First-principles data

gaseous V(NHMe)4⁻, triplet, anion of: tetrakis(methylamido)vanadium by PBE0-D3(BJ)//ωB97X-D3(BJ) (remark: the singlet is spin-contaminated, so the true gap is probably about twice this) -> singlet–triplet electronic energy gap (ES − ET) 0.46 eV